Compound & Symmetry & System & Theory & Remark & Transverse ordinary magnetoresistance Δρ/ρ_0 (three-axis mean, B × mean free path = 100 T·nm) [%] & Transverse ordinary magnetoresistance Δρ/ρ_0 (three-axis mean, B × mean free path = 1000 T·nm) [%] & Orbital Δρ/ρ (B ∥ I, three-axis average, Bℓ = 100 T nm) [%] & Orbital Δρ/ρ (B ∥ I, three-axis average, Bℓ = 1000 T nm) [%] \\
\hline
PtGa & No. 198 & DFT-r2SCAN optimised crystal structure & PBEsol + Boltzmann transport with a constant mean free path & not checked against measurements & 1.7 & 76 & 0.37 & 9.0 \\
BaCuSb & P63/mmc & r2SCAN structure & PBEsol + Boltzmann transport with a constant mean free path & not checked against measurements; without dispersion, so weakly bound layers or chains may lie too far apart; it has a gap, or nearly one, in some functional, so may be no metal & 1.9 & 130 & 0.075 & 1.8 \\
YNi2B2C & No. 139 & DFT-r2SCAN optimised crystal structure & r²SCAN + spin-orbit coupling + Boltzmann transport with a constant mean free path & not checked against measurements & 1.2 & 30 & 0.53 & 15 \\
Ni4Au2Si7 & C2/m & r2SCAN structure, axes b < c < a & r²SCAN + Boltzmann transport with a constant mean free path & not checked against measurements & 1.6 & 40 & 0.85 & 18 \\
1H-CaAlSi & - & DFT-r2SCAN optimised crystal structure & r²SCAN + Boltzmann transport with a constant mean free path & not checked against measurements & 0.42 & 18 & 0.23 & 12 \\
fcc Pb & - & DFT-r2SCAN optimised crystal structure & HSE06 + Boltzmann transport with a constant mean free path & not checked against measurements & 0.29 & 16 & 0.17 & 11 \\
Ni2Si & No. 62 & after r2SCAN structural relaxation, unit cell with b < a < c & HSE06 + Boltzmann transport with a constant mean free path & not checked against measurements & 0.97 & 22 & 0.60 & 12 \\
ZrGeSb & No. 129 & DFT-r2SCAN optimised crystal structure & HSE06 + Boltzmann transport with a constant mean free path & not checked against measurements & 1.3 & 42 & 0.61 & 15 \\
Y2Ni2Ga & No. 71 & structure optimized with r2SCAN, axes chosen so that c > b > a & PBEsol + Boltzmann transport with a constant mean free path & not checked against measurements & 1.5 & 37 & 0.89 & 20 \\
B2 TiRu & No. 221 & DFT-r2SCAN optimised crystal structure & HSE06 + Boltzmann transport with a constant mean free path & not checked against measurements & 0.55 & 39 & 0.029 & 0.55 \\
beta′-AuZn & - & DFT-r2SCAN optimised crystal structure & PBEsol + Boltzmann transport with a constant mean free path & not checked against measurements; the lattice has imaginary phonons at 295 K in one or more functionals & 0.40 & 16 & 0.15 & 5.8 \\
LaIrSi3 & No. 107 & DFT-r2SCAN optimised crystal structure & PBEsol + Boltzmann transport with a constant mean free path & not checked against measurements & 0.93 & 32 & 0.37 & 11 \\
YNi2P2 & I4/mmm & r2SCAN structure & r²SCAN + spin-orbit coupling + Boltzmann transport with a constant mean free path & not checked against measurements & 0.61 & 17 & 0.47 & 13 \\
LiLuSn & No. 186 & DFT-r2SCAN optimised crystal structure & LAK + Boltzmann transport with a constant mean free path & not checked against measurements & 12 & 270 & 5.4 & 54 \\
SrZnSb2 & Pnma & r2SCAN structure, axes b < c < a & r²SCAN + spin-orbit coupling + Boltzmann transport with a constant mean free path & not checked against measurements; without dispersion, so weakly bound layers or chains may lie too far apart; its Fermi surface is small, so slight doping could change this greatly & 7.9 & 250 & 1.9 & 21 \\
LuIrGe & Pnma & r2SCAN structure, axes b < a < c & r²SCAN + spin-orbit coupling + Boltzmann transport with a constant mean free path & not checked against measurements & 1.1 & 37 & 0.34 & 9.1 \\
TiOsGe & No. 46 & relaxed using the r2SCAN functional, c the shortest axis and b the longest & PBEsol + Boltzmann transport with a constant mean free path & not checked against measurements & 1.8 & 56 & 0.48 & 11 \\
B1 YS & - & DFT-r2SCAN optimised crystal structure & r²SCAN + spin-orbit coupling + Boltzmann transport with a constant mean free path & not checked against measurements & 0.52 & 10 & 0.27 & 2.4 \\
SrPd5 & No. 191 & DFT-r2SCAN optimised crystal structure & r²SCAN + spin-orbit coupling + Boltzmann transport with a constant mean free path & not checked against measurements & 1.9 & 44 & 0.92 & 17 \\
Li2Si & No. 166 & DFT-r2SCAN optimised crystal structure & HSE06 + Boltzmann transport with a constant mean free path & not checked against measurements & 0.24 & 18 & 0.18 & 12 \\
YNiGa4 & No. 63 & r2SCAN-relaxed structure, a < c < b & PBEsol + Boltzmann transport with a constant mean free path & not checked against measurements & 2.7 & 54 & 1.4 & 21 \\
Y4PdGa12 & No. 229 & DFT-r2SCAN optimised crystal structure & r²SCAN + Boltzmann transport with a constant mean free path & not checked against measurements & 8.7 & 220 & 5.5 & 45 \\
YPdIn & P-62m & r2SCAN structure & r²SCAN + spin-orbit coupling + Boltzmann transport with a constant mean free path & not checked against measurements & 3.0 & 59 & 1.2 & 20 \\
ScAg2 & No. 139 & DFT-r2SCAN optimised crystal structure & LAK + Boltzmann transport with a constant mean free path & not checked against measurements & 0.40 & 17 & 0.22 & 9.9 \\